Simulation summary

According to DFT-r2SCAN, the La-Rh-Pt-Sn compound La<sub>2</sub>Rh<sub>4</sub>PtSn<sub>3</sub> (P-4m2, #115) has an average partial charge on lanthanum by Bader partitioning of 1.62 e, an average partial charge on rhodium by Bader partitioning of -0.82 e, an average partial charge on platinum by Bader partitioning of -0.85 e and an average partial charge on tin by Bader partitioning of 0.29 e.

According to DFT-r2SCAN, the Ca-La-Ru-Sn compound CaLaRu<sub>2</sub>Sn<sub>2</sub> (P4mm, #99) has an abs. cross section per particle volume (small sphere in water, 400–700 nm) of 17 μm²/μm³ and an abs. cross section per particle volume (small sphere in water, 700–1350 nm) of 4.5 μm²/μm³.

At the DFT-r2SCAN level, SrCu4Al8 (I4/mmm) shows a nearest-neighbour Cu–Al distance of 2.57 Å, a shortest Cu–Cu distance of 2.57 Å, a shortest Al–Al distance of 2.66 Å and a nearest-neighbour Sr–Al distance of 3.10 Å.

According to DFT-r2SCAN, the Hf-Mn-Rh compound HfMnRh<sub>2</sub> (P4/mmm, #123) has a real part of the relative permittivity at 633 nm of 7.6 and an ε″(633 nm) of 28.